Simulation summary

| crystal | space group | case | theory | d(Ta–Al) of the most stretched bond at shear strain γ = 17.5% [angstrom] | d(Ta–Al) of the most stretched bond at shear strain γ = 21% [angstrom] |
|---|---|---|---|---|---|
| TaAl3 | I4/mmm | D0₂₂ structure, (001)[010] shear at a constant hydrostatic pressure of 4 GPa, other stresses relaxed, stress and strain measured from the pressurized state | DFT-r2SCAN | 3.189 | 3.278 |